## Pd2Si (P-62m), free-standing 0.32 nm thick (11-20) film, 5 atomic layers, unlike faces with the top one Pd-terminated and cut 0.44 Å above the next Pd layer, 300 K, current along [0001]
PBEsol on rescaled r2SCAN geometries results
remark: not checked against measurements
conductance per unit width in the ballistic limit (Fermi energy shifted by -0.2 eV): 2.59 G₀/nm
conductance per unit width in the ballistic limit (Fermi energy shifted by -0.1 eV): 2.39 G₀/nm
conductance per unit width in the ballistic limit (Fermi energy shifted by +0.1 eV): 1.83 G₀/nm
conductance per unit width in the ballistic limit (Fermi energy shifted by +0.2 eV): 2.37 G₀/nm

## the reaction COH* → OH* + C* on Ru/Si-terminated CsCl-type RuSi(110)
harmonic transition-state theory on RPBE//rev-vdW-DF2 results
remark: the surface itself rearranges
log10 of the forward rate constant in s⁻¹ at 200 °C: 0.9
log10 of the forward rate constant in s⁻¹ at 300 °C: 3.0
log10 of the forward rate constant in s⁻¹ at 400 °C: 4.4

## *CHCHCHC → *CCHCHC + *H on C54-TiSi2(111) (Si-terminated)
rev-vdW-DF2 results
remark: this method missed its lab check; the surface itself rearranges
activation energy (E_a) relative to the adsorbed reactant state: 1.12 eV

## gas-phase reaction MoO2(iPr-amd)2 + NH3 → MoO2(NH2)(iPr-amd) + HiPr-amd, iPr-amd: N,N'-diisopropylacetamidinato
PBE0-D3(BJ) results
remark: not checked against measurements
ΔrH(298 K): 47.5 kJ mol⁻¹
reaction entropy at 298 K and 1 bar: 83 J/(mol K)